## CsV2O5 (P21/c)
r2SCAN+U results
average volume of cesium atoms by Bader partitioning: 36.7 Å3
average volume of vanadium atoms by Bader partitioning: 7.7 Å3
average volume of oxygen atoms by Bader partitioning: 17.0 Å3

## Cr2PbRb3Br9 (Cm)
r2SCAN+U+rVV10 results
average volume of rubidium atoms by Bader partitioning: 30.7 Å3
average volume of lead atoms by Bader partitioning: 23.9 Å3
average volume of chromium atoms by Bader partitioning: 12.4 Å3
average volume of bromine atoms by Bader partitioning: 38.4 Å3

## ScMgHf2 (P4mm)
DFT-r2SCAN results
average volume of scandium atoms by Bader partitioning: 16.4 Å3
average volume of magnesium atoms by Bader partitioning: 16.8 Å3
average volume of hafnium atoms by Bader partitioning: 29.2 Å3

## Sr3Fe2O7 (I4/mmm)
r2SCAN+U results
average volume of strontium atoms by Bader partitioning: 15.7 Å3
average volume of iron atoms by Bader partitioning: 6.7 Å3
average volume of oxygen atoms by Bader partitioning: 12.7 Å3

## LiSr3NbO6 (R-3c)
DFT-r2SCAN results
average volume of lithium atoms by Bader partitioning: 3.6 Å3
average volume of strontium atoms by Bader partitioning: 16.6 Å3
average volume of niobium atoms by Bader partitioning: 8.7 Å3
average volume of oxygen atoms by Bader partitioning: 15.5 Å3

## NiGdBC (P4/nmm)
DFT-r2SCAN results
average volume of gadolinium atoms by Bader partitioning: 15.1 Å3
average volume of nickel atoms by Bader partitioning: 12.0 Å3
average volume of boron atoms by Bader partitioning: 6.5 Å3
average volume of carbon atoms by Bader partitioning: 15.6 Å3

## ZnMg5 (Cm)
DFT-r2SCAN results
average volume of magnesium atoms by Bader partitioning: 12.8 Å3
average volume of zinc atoms by Bader partitioning: 38.3 Å3

## Zn8Fe (I4/mmm)
DFT-r2SCAN results
average volume of iron atoms by Bader partitioning: 13.2 Å3
average volume of zinc atoms by Bader partitioning: 13.7 Å3

## TcIr (P-6m2)
DFT-r2SCAN results
average volume of technetium atoms by Bader partitioning: 13.0 Å3
average volume of iridium atoms by Bader partitioning: 15.2 Å3

## Rh6La2B (Fm-3m)
DFT-r2SCAN results
average volume of lanthanum atoms by Bader partitioning: 17.4 Å3
average volume of rhodium atoms by Bader partitioning: 17.3 Å3
average volume of boron atoms by Bader partitioning: 6.8 Å3

## Rh2Zn4GeSi (P-6m2)
DFT-r2SCAN results
average volume of rhodium atoms by Bader partitioning: 18.4 Å3
average volume of zinc atoms by Bader partitioning: 13.0 Å3
average volume of germanium atoms by Bader partitioning: 15.6 Å3
average volume of silicon atoms by Bader partitioning: 14.0 Å3

## Ga5Mg6Ge (Cmmm)
DFT-r2SCAN results
average volume of magnesium atoms by Bader partitioning: 6.7 Å3
average volume of gallium atoms by Bader partitioning: 29.9 Å3
average volume of germanium atoms by Bader partitioning: 32.5 Å3

## Ti7WN8 (Fm-3m)
DFT-r2SCAN results
average volume of titanium atoms by Bader partitioning: 7.7 Å3
average volume of tungsten atoms by Bader partitioning: 11.5 Å3
average volume of nitrogen atoms by Bader partitioning: 10.9 Å3

## Al2Hf3N (P4132)
DFT-r2SCAN results
average volume of hafnium atoms by Bader partitioning: 15.7 Å3
average volume of aluminum atoms by Bader partitioning: 18.9 Å3
average volume of nitrogen atoms by Bader partitioning: 12.0 Å3

## Pt9TiMg2 (P4/mmm)
DFT-r2SCAN results
average volume of magnesium atoms by Bader partitioning: 4.9 Å3
average volume of titanium atoms by Bader partitioning: 8.6 Å3
average volume of platinum atoms by Bader partitioning: 18.1 Å3

## Ga3AuCu4La2 (P-4m2)
DFT-r2SCAN results
average volume of lanthanum atoms by Bader partitioning: 21.9 Å3
average volume of copper atoms by Bader partitioning: 16.2 Å3
average volume of gold atoms by Bader partitioning: 23.1 Å3
average volume of gallium atoms by Bader partitioning: 18.2 Å3

## ZnMg3Ca (P21/m)
DFT-r2SCAN results
average volume of calcium atoms by Bader partitioning: 17.7 Å3
average volume of magnesium atoms by Bader partitioning: 18.4 Å3
average volume of zinc atoms by Bader partitioning: 48.6 Å3

## TlBa2AcO5 (Cmc21)
DFT-r2SCAN results
average volume of thallium atoms by Bader partitioning: 21.2 Å3
average volume of barium atoms by Bader partitioning: 24.9 Å3
average volume of actinium atoms by Bader partitioning: 22.5 Å3
average volume of oxygen atoms by Bader partitioning: 16.8 Å3

## SnAg2TeO6 (C2/m)
DFT-r2SCAN results
average volume of silver atoms by Bader partitioning: 16.1 Å3
average volume of tin atoms by Bader partitioning: 9.7 Å3
average volume of tellurium atoms by Bader partitioning: 8.4 Å3
average volume of oxygen atoms by Bader partitioning: 11.6 Å3

## PtPd5La2 (Pbam)
DFT-r2SCAN results
average volume of lanthanum atoms by Bader partitioning: 17.9 Å3
average volume of palladium atoms by Bader partitioning: 18.4 Å3
average volume of platinum atoms by Bader partitioning: 21.0 Å3

## NiPbTeO6 (P-31c)
r2SCAN+U results
average volume of lead atoms by Bader partitioning: 13.6 Å3
average volume of nickel atoms by Bader partitioning: 9.8 Å3
average volume of tellurium atoms by Bader partitioning: 8.6 Å3
average volume of oxygen atoms by Bader partitioning: 12.6 Å3

## Pt5RuNi6 (Immm)
DFT-r2SCAN results
average volume of nickel atoms by Bader partitioning: 10.0 Å3
average volume of ruthenium atoms by Bader partitioning: 14.0 Å3
average volume of platinum atoms by Bader partitioning: 16.5 Å3

## Al2Mg5 (Ibam)
DFT-r2SCAN results
average volume of magnesium atoms by Bader partitioning: 8.6 Å3
average volume of aluminum atoms by Bader partitioning: 52.8 Å3

## AlPt9La2 (Cmmm)
DFT-r2SCAN results
average volume of lanthanum atoms by Bader partitioning: 19.9 Å3
average volume of platinum atoms by Bader partitioning: 19.6 Å3
average volume of aluminum atoms by Bader partitioning: 6.2 Å3